Formula & Space group & Functional & Formation energy per atom [eV per atom] \\
\hline
Y$_{2}$Ni$_{3}$PtP$_{4}$ & P-4m2, tetragonal & DFT-r2SCAN & -1.04 \\
CaCrFeP2 & I-4m2 & DFT-r2SCAN & -0.74 \\